Computed values

formula, symmetry, system, functional, remark, result
HgPbF3, "R3c, #161", -, DFT-PBEsol, -, cell volume per atom 17.2 Å3/atom
WTiO5, "Amm2, #38", (001) in-plane biaxial strain of +1.2%, DFT-PBEsol, -, energy relative to the unstrained structure 5.775 meV/atom; average in-plane stress (σxx + σyy)/2 (tensile > 0) 6.157 GPa
TiZrVS6, -, nanosheet, HSE03, -, largest atomic spin magnetic moment 1.469 Bohr magnetons
AuAg2Cl3, "P-3m1, #164", constrained to the Ag2AuBr3 lattice, HSE03, -, calculated smallest direct gap 1.441 eV
Pb2HfTiO6, P4/mmm, -, DFT-PBEsol, -, cell volume per atom 13.1 Å3/atom
ordered Mg0.4Zn0.6O, "R3m, #160", -, mBJ, -, electron effective mass m* 0.39 m0
HfWO5, I4mm, -, r²SCAN+D3(BJ), doubtful, hole effective mass mh* harmonically averaged over directions 1.615 m0
wurtzite InSb, P63mc, -, DFT-PBEsol, -, lowest optical phonon frequency at Γ (imaginary shown as negative) 27.27 cm-1